First-principles data

Crystal  Symmetry  System  Functional  Result
hexagonal ScZn2(11-20)  P6/mmm, No. 191  8.6 Å thick layer  r²SCAN  electronic DOS in a window of about ±0.2 eV centered on the Fermi energy 1.035 states/eV per atom
orthorhombic HfTi2Pt2NiAl3  Amm2, No. 38  -  PBEsol  bulk modulus 166 GPa
orthorhombic Na4Ag2SbBi  Amm2, No. 38  -  PBEsol  θ_D from elastic constants 191.6 K
tetragonal BeCu2SiTe4  I-42m, No. 121  palladium substitutional on copper (Pd_Cu), 1-in-8 replacement  PBEsol+DMFT  max. long-lived d moment (PM state) 0.022 μB; largest unscreened (instantaneous) d-shell local moment 0.466 μB
SrBi2HfO6  R3  -  MACE-MPA-0 (machine-learned potential)  enthalpy of formation -2.39 eV/atom
cubic AuZnGe  F-43m, No. 216  -  r²SCAN  unit-cell parameter a 6.076 Å
trigonal Cd2Zn6S5Te3  P3m1, No. 156  indium substitutional on zinc (In_Zn) (site 5 of 6), 1-in-18 replacement  r²SCAN  substitution energy 1.69 eV
rhombohedral Ta4V3C7  R-3m, No. 166  manganese substitutional on vanadium (Mn_V) (site 2 of 2), Mn doping level: 16.7%  PBEsol  electronic DOS in a window of about ±0.4 eV centered on the Fermi energy 0.443 states/eV per atom; DOS spin polarization near E_F -4.78 %; M_tot per cell 1.615 μB; maximum local spin moment 1.702 μB
orthorhombic Pd8AuIn2(001)  Immm, No. 71  18.0 Å thick layer  HSE06  electronic DOS in a window of about ±0.2 eV centered on the Fermi energy 0.311 states/eV per atom
TiTaO4  P21/c  (001) surface, 10.1 Å film  HSE06  magnetization M 0.17 μB/atom
tetragonal SrCuCrAs2(100)  I-4m2, No. 119  8.0 Å thick layer  PBEsol  specific surface energy 0.90 J/m²
tetragonal Fe3Pt4Ni5  P-4m2, No. 115  neutral nickel-on-iron antisite (Ni_Fe) (next to 6 Ni and 6 Pt), supercell of 48 atoms  PBEsol  electronic DOS in a window of about ±0.4 eV centered on the Fermi energy 0.969 states/eV per atom; DOS spin polarization near E_F -49.84 %; M_tot per cell 52.74 μB; maximum local spin moment 3.084 μB
tetragonal Li5PS  P4/mmm, No. 123  -  PBEsol  calculated widest band gap in the vicinity of the Fermi level 1.379 eV; calculated E_LUMO − E_HOMO 1.379 eV
tetragonal MnFeCoNi  I-4m2, No. 119  -  MACE-MPA-0 (machine-learned potential)  bulk modulus 128 GPa
orthorhombic Ti3Pt2PdZnIn2  Amm2, No. 38  neutral zinc-on-titanium antisite (Zn_Ti) (site 2 of 2), supercell of 27 atoms  HSE06  electronic DOS in a window of about ±0.4 eV centered on the Fermi energy 0.493 states/eV per atom
orthorhombic TaMoO4  Cmmm, No. 65  -  PBEsol  θ_D from elastic constants 547.4 K